| compound | symmetry | theory | field gradient Vzz (V) [×10²¹ V/m²] | field gradient's asymmetry (V) | quadrupole coupling size (V) [MHz] | highest NQR line (V) [MHz] | field gradient Vzz (Rh) [×10²¹ V/m²] | field gradient's asymmetry (Rh) |
|---|---|---|---|---|---|---|---|---|
| VRhAl5 | P4/mmm | DFT-r2SCAN | 0.25 | 0.00 | 0.314 | 0.067 | 1.45 | 0.00 |